We ran RPBE//rev-vdW-DF2 on the surface reaction HCOOH* → HCO* + OH* on Rh(111) precovered with 1.9 (Cp)/nm² (periodic surface cell of 1.57 square nanometres) (remark: not checked against measurements; an adsorbed state may be short-lived) and found that its reaction energy at infinite separation of the adsorbed species is 0.29 eV.

When the reaction Zr(cyclo[CCHCHCHCH])(CH3)2(Cp)* → Zr(CH3)2(Cp)* + cyclo[CCHCHCHCH]* on Si-terminated ZrSi2(021) (axes c < a < b) is calculated with RPBE//rev-vdW-DF2 (remark: this method puts whole depositions too far uphill), the reaction energy at infinite separation of the adsorbed species is -0.01 eV.